First-principles data

When LaMg9Pd2 [I41/amd] is calculated with r2SCAN meta-GGA, the formation energy is -0.31 eV/atom.
We ran r2SCAN meta-GGA on tetragonal Zn8Ga [I4/mmm] and found that its states at the Fermi level is 0.27 per eV per atom.